Calculated properties

Nb2Ir3Zn [P4/mmm] | DFT (PBEsol) | ρ_calc 15.36 g/cc | average nearest-neighbor distance ⟨dNN⟩ 2.690 Å | unit cell dimension a 2.887 Å | unit-cell parameter c 10.74 Å | ⟨dNN⟩ (Nb site, 12-fold coordination) 2.801 Å
C5H5N3O [P-1] | r²SCAN+D3(BJ) | calculated band-gap energy 2.52 eV
Mo2S2SeTe, 2D form, +2.4% in-plane biaxial strain | MGGAC | fraction of incident light absorbed by the unsupported film at 589 nm 7.176 % | fraction of incident light absorbed by the unsupported film at 193 nm 12.75 %
C7H8O2Te [P-1], ε_[010] = -1.5%, uniaxial | rVV10 | strain energy per atom 0.254 meV per atom | applied uniaxial stress (σ > 0 for tension) -0.434 GPa
Eu4MgIn3 [R-3m], at the lattice parameters of Ca4MgIn3 | DFT (PBEsol) | bulk elastic modulus 44 GPa
AgZn5 [Cmmm], under uniaxial strain of -2.25% in the [010] direction, other dimensions fixed | rev-vdW-DF2 | N(E) within ~0.2 eV of EF 0.304 states/eV per atom
Pb2ZrSnO6 [Pmm2], -1% (001) biaxial strain | DD-RSH-CAM | calculated min. direct gap 4.641 eV
Rb2KCu3Bi2 [R-3m] | MACE-MPA-0 (machine-learned potential) | bulk elastic modulus 19 GPa
MgZnAg4Si2S8 [Amm2] | PET-OMat-S (machine-learned potential) | enthalpy of formation -0.56 eV per atom
Pb3SnTi2O9 [P4/mmm], at 1.5 GPa | r2SCAN meta-GGA | volume per atom 12.6 Å^3/atom
La3LuSc2O9 [P3m1] | HSE06 hybrid DFT | volume per atom 14.0 Å^3/atom
C16H10ZnN4O2 [P-1], ε_[100] = -2.4%, uniaxial | HSE06+D3 | maximum distance from H to its first-shell neighbors 1.086 Å | avg. transverse strain εT 1.015 %
Y2Co5As2 [P4/mmm] | DFT-LDA | μ_orb of the most magnetic element 0.010 μ_B | isotropic Poisson ratio (VRH) 0.299 | polycrystalline longitudinal elastic wave velocity vl 5.462 km/s | vt (polycrystal) 2.927 km/s | elastic Debye temperature θD 402.9 K
CuGa4AlTe8 [P-42m], ε_[001] = +1.5%, uniaxial | r2SCAN meta-GGA | threshold energy for strong absorption (10 per micrometer) 1.853 eV | reflectivity at 589 nm 32.84 % | refractive index n (λ = 589 nm) 3.537 | optical extinction coefficient at a wavelength of 589 nm 0.695 | refractive index n (λ = 193 nm) 1.515 | optical extinction coefficient at a wavelength of 193 nm 2.261
CoPd [Pmma], +3% (001) biaxial strain | DFT-LDA | N(E) within ~0.2 eV of EF 1.214 states/eV per atom | average Fermi velocity 2.476 10⁵ m/s | spin polarization near the Fermi level -77.12 % | largest local magnetic moment (spin contribution) 1.853 μ_B | strain energy per atom 26.00 meV per atom | average in-plane normal stress (+ tensile, − compressive) 10.33 GPa [experimental value: unstrained CoPd (phase not stated): ordered moment = 1.97 μB (for Co, neutron diffraction)]
Li2Cu2O3 [I41/amd] | MACE-MPA-0 (machine-learned potential) | lowest Γ-point phonon frequency excluding acoustic modes (imaginary reported as negative) 26.03 cm⁻¹
Zr2FeSi2 [C2/m], ε_[001] = -1%, uniaxial | HSE06 hybrid DFT | volume per atom 15.7 Å^3/atom
BeHg3S4 [P-43m] | DFT (PBEsol) | threshold energy for strong absorption (10 per micrometer) 2.064 eV | reflectivity at 589 nm 30.83 % | refractive index n (λ = 589 nm) 3.418 | optical extinction coefficient at a wavelength of 589 nm 0.498 | refractive index n (λ = 193 nm) 2.155 | optical extinction coefficient at a wavelength of 193 nm 1.541
ZrCo2In [Fm-3m] | DFT (PBEsol) | volume per atom 14.8 Å^3/atom
VMo2TaSe8 [P3m1], -0.75% uniaxial strain along [11-20] | r²SCAN+rVV10 | avg. transverse strain εT 0.155 %
ScAsSeTe2 [R-3m] | rev-vdW-DF2 | enthalpy of formation -0.72 eV per atom
C2H4FNS [P-1] | HSE06+D3(BJ) (remark: doubtful: it includes the strain energy of another functional's geometry) | enthalpy of formation -0.41 eV per atom
Ta4AlPb [I422] | vdW-DF3-opt2 | N(E) within ~0.2 eV of EF 0.784 states/eV per atom
Mn2CSb [P63/mmc] | PET-OMat-S (machine-learned potential) | lowest Γ-point phonon frequency excluding acoustic modes (imaginary reported as negative) 34.70 cm⁻¹